## Sn-doped Σ9 (221)[1-10] symmetric tilt grain boundary in fcc Rh, 1.15 solute atoms per nm²
DFT (r2SCAN) results
remark: this method missed its lab check
minimum segregation energy over all sites, relative to the most stable bulk Rh site (negative if bound): -0.25 eV